Computed values

We ran DFT (PBEsol) on Cd1 Na2 S4 Sn1 (I-4, tetragonal) and found that its static dielectric constant ε0 is 8. When BaPbF6 (R-3m) is calculated with DFT (PBEsol), the static dielectric constant ε0 is 12. When Ca6 Se8 Zr1 (Fm-3m, cubic) (1 GPa) is calculated with DFT (PBEsol), the static dielectric constant ε0 is 13. We ran r2SCAN meta-GGA on ZnIn2SnO6 (R3) (+2.4% uniaxial strain along [0001], other dimensions held) and found that its static dielectric constant ε0 is 15.